diamond cubic elemental silicon in Fd3̄m, no. 227, Au_{Si}–Crᵢ pair, total magnetization (μB): 2 for q = +1, 3 for q = 0 by DD-r2SCAN (remark: may be a broken-symmetry spin state; such barriers missed their lab check, and real ones can be far lower) -> ΔEb for e⁻ capture (Marcus), initial charge state +1 2.28 eV, classical barrier for hole capture at charge state 0 (configuration-coordinate diagram) 0.13 eV, Marcus barrier for valence-band hole capture by the 0 charge state 0.11 eV
sphalerite zinc telluride, Ni_{Zn}, total magnetization (μB): 2 for q = 0, 1 for q = -1 by DD-r2SCAN (remark: such barriers missed their lab check, and real ones can be far lower) -> ΔEb for e⁻ capture (Marcus), initial charge state 0 1.72 eV, Marcus barrier for valence-band hole capture by the -1 charge state 1.80 eV
rutile TiO2 in P42/mnm, Au on Ti's site, net spin 0 μB at charge +1 and 1 μB at charge 0 by r²SCAN (remark: one charge is never the lowest (negative U); depends on the cell's size; a lower state was found; such barriers missed their lab check, and real ones can be far lower) -> ΔEb for e⁻ capture (Marcus), initial charge state +1 0.01 eV
cubic diamond (carbon), Au_{C}, total magnetization (μB): 2 for q = +1, 3 for q = 0 by r²SCAN (remark: the spin is unsure; the carrier changes its orbital on the way; such barriers missed their lab check, and real ones can be far lower) -> Marcus barrier for valence-band hole capture by the 0 charge state 2.21 eV
baddeleyite-type hafnium dioxide, V_{Hf}–V_{O} pair, O site surrounded by 3 Hf atoms averaging 2.08 Å away, m_tot(q = -2) = 0 μB, m_tot(q = -3) = 1 μB, q = -3 not in its ground-state configuration by HSE (remark: from an extrapolated curve; such barriers missed their lab check, and real ones can be far lower) -> ΔEb for e⁻ capture (Marcus), initial charge state -2 0.16 eV
cubic magnesium monoxide in Fm3̄m, no. 225, C_{O}, total spin moment of 1 μB in the +3 charge state and 2 μB in the +2 charge state, with a metastable structure in the +3 charge state by HISS (remark: it has rearranged away from the named sites; one charge is never the lowest (negative U); one vibration describes it poorly; such barriers missed their lab check, and real ones can be far lower) -> ΔEb for e⁻ capture (Marcus), initial charge state +3 1.50 eV, classical barrier for hole capture at charge state +2 (configuration-coordinate diagram) 0.01 eV, Marcus barrier for valence-band hole capture by the +2 charge state 0.03 eV
cubic yttrium(III) oxide, Ge_{Y}, at the Y site with 6 O neighbors (average distance 2.28 Å), spin moment 0 μB in the +1 charge state and 1 μB in the 0 charge state by HSE (remark: one charge is never the lowest (negative U); other motions may carry the capture; the carrier changes its orbital on the way; one vibration describes it poorly; the host also self-traps holes; from an extrapolated curve; such barriers missed their lab check, and real ones can be far lower) -> Marcus barrier for valence-band hole capture by the 0 charge state 0.54 eV
wurtzite gallium mononitride, V_{Ga}–Fᵢ pair, total magnetization (μB): 2 for q = 0, 1 for q = -1 by HISS (remark: the same atoms are lower as another defect; the spin is unsure; such barriers missed their lab check, and real ones can be far lower) -> ΔEb for e⁻ capture (Marcus), initial charge state 0 0.56 eV, Marcus barrier for valence-band hole capture by the -1 charge state 0.56 eV
zinc-blende SiGe in F-43m, P on Si's site next to a vacancy of Si, an ordered alloy, net spin 2 μB at charge -1 and 1 μB at charge -2 by r²SCAN (remark: the same atoms are lower as another defect; the spin is unsure; such barriers missed their lab check, and real ones can be far lower) -> ΔEb for e⁻ capture (Marcus), initial charge state -1 0.00 eV
InGaZnO4 in P2/m, Sn on Ga's site next to Zn on Ga's site, with its cations ordered, net spin 1 μB at charge +1 and 0 μB at charge 0 by r²SCAN (remark: one charge would lose its carrier to a band; depends on the cell's size; from an extrapolated curve; such barriers missed their lab check, and real ones can be far lower) -> ΔEb for e⁻ capture (Marcus), initial charge state +1 1.98 eV, Marcus barrier for valence-band hole capture by the 0 charge state 0.14 eV
hexagonal lanthanum(III) oxide in P3̄m1, no. 164, Sn_{La}, total spin moment of 0 μB in the -1 charge state and 1 μB in the -2 charge state, with a metastable structure in the -1 charge state by HSE (remark: one charge is never the lowest (negative U); one vibration describes it poorly; the host also self-traps holes; from an extrapolated curve; such barriers missed their lab check, and real ones can be far lower) -> Marcus barrier for valence-band hole capture by the -2 charge state 1.66 eV
4H-SiC in P63mc, Mg on Si's site next to a vacancy of Si, on the quasi-cubic site of Si and the quasi-cubic site of Si, net spin 0 μB at charge 0 and 1 μB at charge -1, in a metastable form at charge 0 by r²SCAN (remark: the same atoms are lower as another defect; may be a broken-symmetry spin state; such barriers missed their lab check, and real ones can be far lower) -> Marcus barrier for valence-band hole capture by the -1 charge state 0.04 eV
alpha-quartz silicon(IV) oxide in P3₂21, no. 154, Mg_{Si}–Liᵢ pair, total magnetization (μB): 1 for q = 0, 0 for q = -1 by r²SCAN (remark: the carrier changes its orbital on the way; such barriers missed their lab check, and real ones can be far lower) -> Marcus barrier for valence-band hole capture by the -1 charge state 0.13 eV
zinc-blende GaP in F-43m, Ir on Ga's site, net spin 1 μB at charge +1 and 0 μB at charge 0 by HISS (remark: the spin is unsure; a lower electronic state was found; such barriers missed their lab check, and real ones can be far lower) -> Marcus barrier for valence-band hole capture by the 0 charge state 0.21 eV
cubic zinc(II) sulfide, N_{S}, total magnetization (μB): 1 for q = +2, 0 for q = +1 by HISS (remark: it has rearranged away from the named sites; the carrier changes its orbital on the way; such barriers missed their lab check, and real ones can be far lower) -> ΔEb for e⁻ capture (Marcus), initial charge state +2 1.59 eV, classical barrier for hole capture at charge state +1 (configuration-coordinate diagram) 0.13 eV, Marcus barrier for valence-band hole capture by the +1 charge state 0.08 eV
monoclinic gallia, N_{O}–V_{Ga} pair, mean bond lengths 1.84 Å to the 4 O neighbours of the Ga site and 1.87 Å to the 3 Ga neighbours of the O site, net magnetization 2 μB at charge 0 and 1 μB at charge -1 by DD-r2SCAN (remark: one charge is never the lowest (negative U); the host also self-traps holes; such barriers missed their lab check, and real ones can be far lower) -> Marcus barrier for valence-band hole capture by the -1 charge state 0.58 eV
zinc-blende CdTe in F-43m, Tc on Cd's site, net spin 4 μB at charge +1 and 5 μB at charge 0 by HISS (remark: the spin is unsure; from an extrapolated curve; such barriers missed their lab check, and real ones can be far lower) -> ΔEb for e⁻ capture (Marcus), initial charge state +1 2.34 eV, classical barrier for hole capture at charge state 0 (configuration-coordinate diagram) 0.04 eV, Marcus barrier for valence-band hole capture by the 0 charge state 0.05 eV
cubic gallium monoarsenide, Wᵢ, total magnetization (μB): 2 for q = +2, 1 for q = +1 by HISS (remark: such barriers missed their lab check, and real ones can be far lower) -> ΔEb for e⁻ capture (Marcus), initial charge state +2 1.02 eV, Marcus barrier for valence-band hole capture by the +1 charge state 0.30 eV